DFT results

In3Te [P63/mmc] was studied in r2SCAN+rVV10, where its CIELAB lightness equals 86, its colour parameter a* equals 0.00, its CIELAB yellow-blue coordinate b* equals 0.00 and its C*_ab equals 0.00.
Within DFT (r2SCAN), La3Cd2As6 [C2/m] is found to have a CIELAB lightness of 69, a colour parameter a* of -2, a CIELAB yellow-blue coordinate b* of -2 and a C*_ab of 3.
Within DFT (r2SCAN), YPdZnGa2 [I-4m2] is found to have a CIELAB lightness of 74, a colour parameter a* of 14, a CIELAB yellow-blue coordinate b* of 10 and a C*_ab of 17.
La4InTe2Se [P2/m] was studied in r2SCAN+rVV10, where its CIELAB lightness equals 63, its colour parameter a* equals 1, its CIELAB yellow-blue coordinate b* equals 13 and its C*_ab equals 13.
Within r2SCAN+rVV10, La3Te2S2 [C2/m] is found to have a CIELAB lightness of 48, a colour parameter a* of 6, a CIELAB yellow-blue coordinate b* of -14 and a C*_ab of 15.
Ir3Te2Se4 [C2/m] was studied in DFT (r2SCAN), where its CIELAB lightness equals 75, its colour parameter a* equals -1, its CIELAB yellow-blue coordinate b* equals -1 and its C*_ab equals 1.
YPd14Sn [P4/mmm] was studied in DFT (r2SCAN), where its CIELAB lightness equals 81, its colour parameter a* equals 2, its CIELAB yellow-blue coordinate b* equals 3 and its C*_ab equals 4.
ZrPd6Sb [P4/mmm] was studied in DFT (r2SCAN), where its CIELAB lightness equals 81, its colour parameter a* equals -3, its CIELAB yellow-blue coordinate b* equals -1 and its C*_ab equals 4.